compound  case  functional  remark  core-level In 3d5/2 binding-energy shift (relative to the substrate's own line) [eV]  initial-state part of the In 3d5/2 shift (relative to the substrate's own line) [eV]  final-state (screening) part of the In 3d5/2 shift (relative to the substrate's own line) [eV]
hydroxyl-terminated bixbyite In<sub>2</sub>O<sub>3</sub>(111) with 3.4 bridging OH groups per square nanometer  surface In atom (bonded to 5 O; 1.5 Å below the adsorbate-free surface's top heavy atom) beside the adsorbed product of the step O-InMe2* + H2O2 → O-InMe(OMe)* + H2O (earlier: InMe3 binds at O-H and loses Me as CH4), 0.56 nm⁻² coverage  r2SCAN ΔSCF on r2SCAN+rVV10 geometries  its lab check passed, but had no case like this; the product may have lower forms  0.51  0.47  0.04